We ran rVV10 on C6Al2Cl10N2Se4 (P-1) and found that its bulk modulus B is 14 GPa.
We ran MACE-MPA-0 (machine-learned potential) on tricalcium tellurate (Ca₃TeO₆) (R3̄, No. 148) and found that its bulk modulus B is 103 GPa.
We ran PET-OMat-S+D3(BJ) (machine-learned potential) on In₃Ga₅Se₅S₃ (P3m1, No. 156) and found that its bulk modulus B is 31 GPa.
We ran GGA-PBEsol on LiTiIrSn (F-43m) (on the lattice of LiHfIrSn) and found that its bulk modulus B is 113 GPa.